1. CdZn3Se3Te (Cm), -2.4% uniaxial strain along [010]: r²SCAN theoretical E_g 0.75 eV
2. S3 Sb4 Se1 Te2, freestanding sheet, +4% uniaxial strain along the shortest lattice vector: HSE theoretical E_g^dir 1.260 eV
3. S1 Se1 Zr1 (P3m1): r2SCAN+D3(BJ) volumetric mass density 4.591 g/cc, avg. NN distance r_NN 2.604 Å, cell parameter a 3.729 Å, c-axis lattice parameter 12.15 Å, average distance from the Zr site to its 6 nearest neighbors 2.626 Å
4. Fe1 Ge2 Mn1 (P2_1), uniaxially strained by +1.6% along [100]: PET-OMat-S (machine-learned potential) V/N 13.3 Å³/atom